Calculations on ruthenium replacing hafnium in baddeleyite-type hafnia (q = -2) with r²SCAN yield an average Bader charge of 2 Hf atoms 3.3 Å from the defect center of 2.63 e, a Hf Bader charge (one atom, 3.4 Å from the defect center) of 2.64 e, an O Bader charge (one atom, 3.4 Å from the defect center) of -1.30 e, a Hf Bader charge (one atom, 3.5 Å from the defect center) of 2.65 e, a Hf Bader charge (one atom, 3.6 Å from the defect center) of 2.63 e and an O Bader charge (one atom, 3.6 Å from the defect center) of -1.29 e.